compound  case  theory  remark  monolayer thickness (from the uncoated surface's top atom to the molecules', not counting H) [Å]
clean Rh(111)  ordered monolayer of the phosphonic acid C12H27O3P (R-PO(OH)2 → RPO3* + H2, R = dodecyl), 4.02 molecules per square nanometre, with 1 in the computational cell  rev-vdW-DF2  this kind of calculation missed its lab check  14.0
bare anatase TiO2(101)  ordered monolayer of the carboxylic acid C7HF5O2 (R-COOH → RCOO* + H*, R = pentafluorophenyl, H* on a surface anion), 3.45 molecules per nm², 2 per cell  rev-vdW-DF2  this kind of calculation missed its lab check  6.5
bare Ru(0001)  ordered monolayer of the alcohol C10H5F17O (R-OH → RO* + ½ H2, R = 1H,1H,2H,2H-perfluorodecyl), 2.65 molecules per nm², 1 per cell  rev-vdW-DF2  this kind of calculation missed its lab check  11.2
ZrO2(001) (monoclinic, clean surface)  ordered monolayer of the phosphonic acid C12H27O3P (R-PO(OH)2 → RPO3H* + H*, R = dodecyl, H* on a surface anion), 2.48 molecules per square nanometre, with 2 in the computational cell  rev-vdW-DF2  this kind of calculation missed its lab check; protons moved, so the layer isn't quite the equation's product; includes a rearrangement of the surface  8.9
clean Cu(110)  ordered monolayer of the amine C6H7N (R-NH2 → RNH2*, R = phenyl), 3.19 molecules per square nanometre, with 2 in the computational cell  rev-vdW-DF2  this kind of calculation missed its lab check  4.6
unfunctionalized TiC(100)  ordered monolayer of the phosphonic acid C4H11O3P (R-PO(OH)2 → RPO3H* + ½ H2, R = butyl), 4.29 molecules per square nanometre, with 2 in the computational cell  rev-vdW-DF2  this kind of calculation missed its lab check  7.2
unfunctionalized AlN(10-10)  ordered monolayer of the sulfonic acid C8H18O3S (R-SO3H → RSO3* + H*, R = octyl, H* on a surface anion), 2.59 molecules per square nanometre, with 2 in the computational cell  rev-vdW-DF2  this kind of calculation missed its lab check  7.6
bare WC(0001), ending in W  ordered monolayer of the thiol C18H38S (R-SH → RS* + ½ H2, R = octadecyl), 4.55 molecules per square nanometre, with 1 in the computational cell  rev-vdW-DF2  this kind of calculation missed its lab check  19.6
unfunctionalized GaN(10-10)  ordered monolayer of the phosphonic acid C4H11O3P (R-PO(OH)2 → RPO3H* + H*, R = butyl, H* on a surface anion), 4.06 molecules per square nanometre, with 2 in the computational cell  rev-vdW-DF2  this kind of calculation missed its lab check; protons moved, so the layer isn't quite the equation's product  7.3
WO3(001) (monoclinic, clean surface)  ordered monolayer of C6H6O (R-OH → RO* + H*, R = phenyl, H* on a surface anion), 1.84 molecules per square nanometre, with 1 in the computational cell  rev-vdW-DF2  this kind of calculation missed its lab check; protons moved, so the layer isn't quite the equation's product  3.0
clean Pd(111)  ordered monolayer of the thiol C12H26S (R-SH → RS* + ½ H2, R = dodecyl), 5.09 molecules per square nanometre, with 1 in the computational cell  rev-vdW-DF2  this kind of calculation missed its lab check; r2SCAN+rVV10's magnetism here may be an artefact  15.2
bare Pt(111)  ordered monolayer of the phosphonic acid C12H11O3P (R-PO(OH)2 → RPO3H* + ½ H2, R = biphenyl-4-yl), 3.75 molecules per nm², 1 per cell  rev-vdW-DF2  this kind of calculation missed its lab check  10.5